| formula | space group | theory | remark | formation energy from the elements [eV atom⁻¹] |
|---|---|---|---|---|
| NbBiLi2O6 | R-3 | PBE | - | -1.9 |
| HfLa2N2S2 | P-6m2 | PBE | - | -1.4 |
| Ru3YSi2 | P6/mmm | SCAN | doubtful: it includes the strain energy of another functional's geometry | -0.7 |
| HfTiSiGe | Pmm2 | RPBE | doubtful: it includes the strain energy of another functional's geometry | -0.4 |
| SnGe7Te8 | Cm | LDA | doubtful: it includes the strain energy of another functional's geometry | 0.0 |
| RuPbSr2O6 | I4/m | PBEsol | doubtful: it includes the strain energy of another functional's geometry | -1.8 |
| ScSbSeTe2 | R3m | PBE | doubtful: it includes the strain energy of another functional's geometry | -0.7 |
| Ni5PdFeMn | Pmm2 | PBEsol | - | -0.1 |
| Ru4C3Si | R3 | PBE | doubtful: it includes the strain energy of another functional's geometry | 0.4 |
| NbWHf2O8 | Cm | r²SCAN+D3(BJ)-ATM | - | -3.0 |
| InHg2AgSe4 | Cm | MACE-MPA-0 (machine-learned potential) | - | -0.3 |
| ZrHfSe4 | Pc | LDA | doubtful: it includes the strain energy of another functional's geometry | -1.3 |
| InGaAlP3 | P3m1 | PBEsol | - | -0.4 |
| AlMnLa2O6 | R-3 | PBEsol | doubtful: it includes the strain energy of another functional's geometry | -3.0 |
| Sn2GeSiO8 | P2/m | PBEsol | - | -1.9 |
| MgPt6Li | P4/mmm | r²SCAN | - | -0.5 |